Simulation summary

HISS run on (001)-oriented Mo₂V₆Nb surface [No. 12], 8.7 Å film finished: work function = 3.60 eV
rev-vdW-DF2 run on BeGePAs [Cc], C substituting for P, 1 in 8 (remark: doubtful: it includes the strain energy of another functional's geometry) finished: substitution energy = 2.33 eV
PBEsol run on Zn₄HgTe₅ [No. 160] finished: heat of formation = -0.33 eV atom⁻¹
HSE12s run on (001)-oriented Fe₅Mn₂ surface [No. 2], 12.3 Å film finished: average DOS within approximately ±0.2 eV of the Fermi level = 0.337 states/eV per atom, maximum site-projected spin moment = 4.380 Bohr magnetons
r2SCAN+rVV10 run on HgGeTe [No. 156] finished: average DOS within approximately ±0.4 eV of the Fermi level = 0.234 states/eV per atom
HISS run on Zr2Zn3 [P4/mbm], neutral Zr interstitial, 30-atom cell finished: average DOS within approximately ±0.4 eV of the Fermi level = 0.470 states/eV per atom
PET-OMat-S (machine-learned potential) run on NbK₇As₄ [No. 31], calcium substituting for potassium (3-fold site), 1 in 14 finished: substitution energy = -0.35 eV
r2SCAN+D4 run on CdSiAsP [No. 24] (remark: doubtful: it includes the strain energy of another functional's geometry) finished: heat of formation = -0.23 eV atom⁻¹
PBEsol run on Mg₃CaSr₂, (110)-oriented film, about 9 Å thick (on the ordered crystal's own axes) finished: lattice constant a = 5.743 angstrom, cell parameter along the b axis = 12.21 angstrom, mean NN distance = 3.414 angstrom, thickness between the outermost atoms = 5.887 angstrom
PBEsol run on FeNiAl2 [P4/mmm], Au substituting for Ni, 1 in 8 finished: substitution energy = 0.79 eV
HSE06 run on PdAg2 [Pnma], (001) surface, 18.1 Å film finished: calculated band gap E_g = 0.00 eV
PBEsol run on (110)-oriented ZnHgTe₂ surface [No. 122], 6.7 Å film finished: surface energy = 0.27 J/m²
MS1 run on Sc3RuPt2, (10-10) film, about 12 Å thick ({211} on the underlying cubic axes), with Ir for the outermost Pt finished: work function = 3.56 eV
r2SCAN+rVV10 run on NiB [Cmcm], As substituting for Ni, 1 in 12 finished: substitution energy = 5.17 eV
PET-OMat-S (machine-learned potential) run on Mn5Si3-type Zr₅Si₃ [No. 193], indium substituting for silicon, 1 in 12 finished: substitution energy = 1.90 eV
N12 run on CsNa2CuO2 [I4/mmm], neutral Na vacancy, 30-atom cell finished: net magnetic moment of the simulation cell (spin only) = 1 Bohr magnetons, maximum site-projected spin moment = 0.076 Bohr magnetons
LDA run on (100)-oriented ZnAgHf surface [No. 129], 7.8 Å film (remark: doubtful: it includes the strain energy of another functional's geometry) finished: surface energy = 1.87 J/m²
HSE06 run on Al₅Co₂Ti [No. 139], neutral vacant aluminum site (13-fold site), 32-atom cell finished: average DOS within approximately ±0.4 eV of the Fermi level = 0.342 states/eV per atom
OFR2 run on Al₃ZnCa₃Ge₂ [No. 157], arsenic substituting for germanium, 1 in 6 finished: average DOS within approximately ±0.4 eV of the Fermi level = 0.321 states/eV per atom
PBEsol run on (010)-oriented Al₂InNAs₂ surface [No. 8], 3.7 Å film finished: IP = 5.61 eV
r2SCAN run on (010)-oriented CuCo₂Ru₃ surface [No. 38], 3.9 Å film (remark: doubtful) finished: work function = 4.34 eV
vdW-DF2 run on MgPt2In, (100) film, about 8 Å thick ({110} on the underlying tetragonal axes), with Cd for the outermost In finished: average DOS within approximately ±0.2 eV of the Fermi level = 0.394 states/eV per atom
PBEsol run on (010)-oriented tribarium tungstate surface [No. 12], 12.1 Å film finished: surface energy = 0.63 J/m²
WC run on LiBaP [P63/mmc], (11-20) surface, 9.0 Å film finished: IP = 2.89 eV
LDA run on SrAu2SiTe3Se [P1] (remark: doubtful: it includes the strain energy of another functional's geometry) finished: heat of formation = -0.38 eV atom⁻¹
r2SCAN run on (101̄0)-oriented Ni₂Rh₇ surface [No. 162], 7.9 Å film finished: average DOS within approximately ±0.2 eV of the Fermi level = 1.377 states/eV per atom, spin polarisation near the Fermi level = -1.28 %, maximum site-projected spin moment = 1.054 Bohr magnetons
PBEsol run on IrScY [No. 62] finished: heat of formation = -0.76 eV atom⁻¹
PBEsol run on SiBi₃S₆ [No. 36], antimony substituting for silicon, 1 in 4 finished: substitution energy = 0.87 eV
PBEsol run on (010)-oriented TaSrF₇ surface [No. 11], 7.2 Å film finished: surface energy = 0.21 J/m²
PBEsol run on Bi₂CuPd₉ [No. 123], neutral helium interstitial, 24-atom cell finished: average DOS within approximately ±0.4 eV of the Fermi level = 0.577 states/eV per atom
GAM run on Al8PAs7 [R3], Se substituting for P, 1 in 4 finished: calculated largest eigenvalue gap in the neighborhood of the Fermi level = 0.351 eV, calculated E_gap (HOMO-LUMO) = 0.000 eV
HISS run on CaO₄Cl₂, neutral vacant chlorine site in a sheet, 28-atom cell (remark: doubtful) finished: calculated largest eigenvalue gap in the neighborhood of the Fermi level = 4.007 eV